{"formula": "rhombohedral TaSiC2", "sg": "R3m, no. 160", "case": "neutral point defect V_{C} (next to 3 Si and 1 Ta), periodic cell with 28 atoms", "xc": "r2SCAN meta-GGA", "DOS within ~0.4 eV of EF [states/eV per atom]": 0.327}
{"formula": "trigonal Al2Mo3Ta3C4", "sg": "P3m1, no. 156", "case": "point defect Si_{Al} (site 1 of 2), 25% Si substitution", "xc": "r2SCAN meta-GGA", "DOS within ~0.4 eV of EF [states/eV per atom]": 0.491}
{"formula": "orthorhombic PdGe", "xc": "DFT (PBE)", "DOS within ~0.4 eV of EF [states/eV per atom]": 0.279}
{"formula": "trigonal WTaSe4", "sg": "P-3m1, no. 164", "case": "neutral point defect V_{Ta}, periodic cell with 36 atoms", "xc": "r2SCAN+D3(BJ)", "DOS within ~0.4 eV of EF [states/eV per atom]": 0.321}